Calculated properties

formula & case & theory & remark & result \\
\hline
the aqueous equilibrium [In(H2O)6]³⁺ + C2H4NO2⁻ ⇌ [In(C2H4NO2)(H2O)4]²⁺ + 2 H2O & ligand, in any protonation state: acetohydroxamate & ωB97M-V/SMD//B3LYP-D4 with 12 explicit outer waters & this method missed its lab check; the method's mean absolute error on like measurements is 1.8 log units & log10 of the stability constant at 25 °C 11.5; ΔrG⦵(25 °C) -65.7 kJ/mol \\
reaction [Hg(H2O)6]²⁺ + NH3 ⇌ [Hg(NH3)(H2O)5]²⁺ + H2O in aqueous solution & - & PBE0-D3(BJ)/SMD//B3LYP-D4 with no outer waters & the same calculation in ωB97M-V/SMD missed its lab check; the method's mean absolute error on like measurements is 8.8 log units & log10 of the stability constant at 25 °C 11.5 \\
ligand substitution [Ru(H2O)6]³⁺ + C8H4O4²⁻ → [Ru(C8H5O4)(OH)(H2O)4]⁺ + H2O in water & ligand, in any protonation state: phthalate & PBE0-D3(BJ)/SMD//B3LYP-D4 with no outer waters & the same calculation in ωB97M-V/SMD missed its lab check; the method's mean absolute error on like measurements is 8.8 log units & log10 of the stability constant at 25 °C 26.0 \\
the aqueous equilibrium [Cr(H2O)6]³⁺ + H3SiO4⁻ ⇌ [Cr(H3SiO4)(H2O)5]²⁺ + H2O & ligand, in any protonation state: silicate & r²SCAN-D4/SMD//B3LYP-D4 with no outer waters & the same calculation in ωB97M-V/SMD missed its lab check; the method's mean absolute error on like measurements is 8.8 log units & log10 of the stability constant at 25 °C 21.5 \\
the aqueous equilibrium [Cu(C3H4N2)(OH)] + C3H3N2⁻ ⇌ [Cu(C3H3N2)2]⁻ + H2O & ligand, in any protonation state: imidazole & ωB97M-V/SMD//B3LYP-D4 with no outer waters & this method missed its lab check; the method's mean absolute error on like measurements is 8.1 log units & log10 of the stability constant at 25 °C 7.3; ΔrG⦵(25 °C) -41.8 kJ/mol \\
displacement of 2 H2O from aqueous [In(H2O)6]³⁺ by one C3H5O3⁻ anion to form [In(C3H5O3)(H2O)4]²⁺ & ligand, in any protonation state: L-lactate & PBE0-D3(BJ)/SMD//B3LYP-D4 with no outer waters & the same calculation in ωB97M-V/SMD missed its lab check; the method's mean absolute error on like measurements is 8.8 log units & log10 of the stability constant at 25 °C 9.8 \\
reaction [Cu(H2O)6]²⁺ + C3H3NS ⇌ [Cu(C3H3NS)(H2O)5]²⁺ + H2O in aqueous solution & ligand, in any protonation state: thiazole & PBE0-D3(BJ)/SMD//B3LYP-D4 with 12 explicit outer waters & the same calculation in ωB97M-V/SMD missed its lab check; the method's mean absolute error on like measurements is 2.2 log units & log10 of the stability constant at 25 °C 3.4 \\
ligand exchange [Cu(H2O)4]⁺ + C3H4N2 → [Cu(C3H4N2)(H2O)3]⁺ + H2O in water & ligand, in any protonation state: pyrazole & ωB97M-V/C-PCM//B3LYP-D4 with no outer waters & the same calculation in ωB97M-V/SMD missed its lab check & log10 of the stability constant at 25 °C 5.0 \\